{"compound": "C2/c Al2Ge2O7(110)/F-43m CdS(110) interface", "method": "r2SCAN+rVV10", "interfacial work of separation [J/m²]": 0.739, "smallest cross-interface atomic separation [Å]": 2.19, "interfacial dipole [eV]": 0.386}
{"compound": "inverse spinel SnZn2O4", "space_group": "P4_122, No. 91", "method": "r²SCAN", "shear modulus of elasticity [GPa]": 65, "Young modulus [GPa]": 172}
{"compound": "BeGeAs2", "space_group": "I-42d", "method": "r²SCAN", "misfit strain for the best symmetry-preserving match to Si(001) [%]": 0.8, "minimum matching area on Si(001) within 2% lattice mismatch [Å²]": 30, "epitaxial strain on Si(001) (best simple symmetry-preserving lattice match) [%]": 0.8, "misfit strain for the best simple lattice match to Si(001) [%]": 0.8}
{"compound": "P6_3mc CdBr2(0001) [4H polytype]/Fm-3m ThO2(111)", "method": "r2SCAN+rVV10 with HSE06 band edges", "valence band discontinuity ΔEv (positive if higher in CdBr2) [eV]": -1.31, "conduction band discontinuity ΔEc (positive if higher in CdBr2) [eV]": -3.45}
{"compound": "NiAl(110)/Al-terminated Nb2AlC(0001) stack", "method": "r2SCAN+rVV10", "interfacial work of separation [J/m²]": 3.19, "min(W_sep, 2γ_metal) [J/m²]": 3.19, "contact angle [°]": 53.3, "film–substrate separation [Å]": 2.11}
{"compound": "P63/mmc Nb2AlC(0001) on R-3c GaF3(01-12)", "method": "r2SCAN+rVV10 with HSE06 band edges", "remark": "this method failed a lab check: a barrier's change between two metals on one substrate", "barrier height ΦBn [eV]": 0.979, "barrier height ΦBp [eV]": 6.78}
{"compound": "PtTeSe on MoSe2", "method": "r2SCAN+rVV10", "interlayer binding energy [meV/Å^2]": 16.3, "interfacial distance [Å]": 3.46, "interfacial dipole [eV]": 0.124}
{"compound": "Cmc2_1 Mg2PN3(100) with a Fddd TiSi2(010) overlayer", "method": "r2SCAN+rVV10 with HSE06 band edges", "remark": "this method failed a lab check: a barrier's change between two metals on one substrate", "barrier height ΦBn [eV]": 2.65, "barrier height ΦBp [eV]": 2.50}
{"compound": "InPSb (Sb fraction 0.5)/AlGaSb (Al fraction 0.25), (001) orientation, at the in-plane lattice constant of Al0.25Ga0.75Sb", "method": "HSE06 + spin-orbit coupling", "conduction band discontinuity ΔEc (positive if higher in Al0.25Ga0.75Sb) [eV]": 0.576, "valence band discontinuity ΔEv (positive if higher in InP0.5Sb0.5) [eV]": -0.186, "calculated Eg(InP0.5Sb0.5) [eV]": 0.482, "calculated Eg(Al0.25Ga0.75Sb) [eV]": 0.872}
{"compound": "Fm-3m SrF2(111)/Fm-3m CaO(100) interface", "method": "r2SCAN+rVV10", "interfacial work of separation [J/m²]": 0.625, "smallest cross-interface atomic separation [Å]": 2.34, "interfacial dipole [eV]": 0.247}
{"compound": "Fm-3m LiI(111) on P63/mmc MnTe(0001), fit 2", "method": "r2SCAN+rVV10", "interfacial work of separation [J/m²]": 0.955, "smallest cross-interface atomic separation [Å]": 2.92, "interfacial dipole [eV]": -0.185}
{"compound": "Fm-3m BaF2(110) on P212121 Ag2SiO3(011)", "method": "r2SCAN+rVV10 with HSE06 band edges", "valence band discontinuity ΔEv (positive if higher in BaF2) [eV]": -3.45, "conduction band discontinuity ΔEc (positive if higher in BaF2) [eV]": 3.36}
{"compound": "Fm-3m NbC(100)/P6_3mc AlN(10-10) interface", "method": "r2SCAN+rVV10", "remark": "this method failed a lab check: work of separation", "interfacial work of separation [J/m²]": 1.71}
{"compound": "Imma Zn2SnO4(101) [spinel (111)] on Pmc21 InGaN2(100) [wurtzite (11-20)]", "method": "r2SCAN+rVV10 with HSE06 band edges", "valence band discontinuity ΔEv (positive if higher in Zn2SnO4) [eV]": -1.50, "conduction band discontinuity ΔEc (positive if higher in Zn2SnO4) [eV]": -0.280}
{"compound": "P63/m Ti3Se4(10-10) on Fm-3m SrF2(111)", "method": "r2SCAN+rVV10", "smallest cross-interface atomic separation [Å]": 1.98, "interfacial dipole [eV]": 1.23}
{"compound": "Rh(001)/ScPO4(100) stack", "method": "r2SCAN+rVV10 with HSE06 band edges", "barrier height ΦBn [eV]": 2.47}
{"compound": "Hf2Sc6N", "space_group": "Fm-3m, No. 225", "method": "GGA-PBEsol", "net spin moment [μB per atom]": 0.0}
{"compound": "P21/c HfO2(10-1) on P21 Te2O5(001)", "method": "r2SCAN+rVV10", "interfacial work of separation [J/m²]": 1.29, "smallest cross-interface atomic separation [Å]": 1.94, "interfacial dipole [eV]": -1.35}
{"compound": "B1 ZnS", "method": "r²SCAN", "net spin moment [μB per atom]": 0.0}
{"compound": "GaSb/InAsP (P fraction 0.9375), (110) orientation, at the in-plane lattice constant of InAs0.0625P0.9375", "method": "HSE06 + spin-orbit coupling", "conduction band discontinuity ΔEc (positive if higher in InAs0.0625P0.9375) [eV]": -0.385, "valence band discontinuity ΔEv (positive if higher in GaSb) [eV]": 1.27, "calculated Eg(GaSb) [eV]": 0.416, "calculated Eg(InAs0.0625P0.9375) [eV]": 1.30}
{"compound": "Sn2Sc6N", "space_group": "Fm-3m, No. 225", "method": "r²SCAN", "largest local moment [μ_B]": 0.34, "μ_0M_s [T]": 0.29, "magnitude of the spin polarization at the Fermi level [%]": 58, "energy of the lowest non-ferromagnetic order relative to the ferromagnetic state [meV per magnetic atom]": 16}
{"compound": "Fm-3m Ag(100)/P4_2/mnm MgSb2O6(100) interface", "method": "r2SCAN+rVV10", "smallest cross-interface atomic separation [Å]": 2.22, "interfacial dipole [eV]": -2.23}
{"compound": "CoHf6GeSb", "space_group": "P-6, No. 174", "method": "r²SCAN", "ρ [g cm⁻³]": 12.44, "energy above the convex hull of competing phases [meV/atom]": 24, "cohesion energy [eV atom⁻¹]": 6.00, "total DOS at the Fermi energy [per eV per atom]": 0.66}
{"compound": "In2Rh2RuHf", "space_group": "P4mm, No. 99", "method": "r²SCAN", "ρ [g cm⁻³]": 11.90, "cohesion energy [eV atom⁻¹]": 5.36, "total DOS at the Fermi energy [per eV per atom]": 0.443}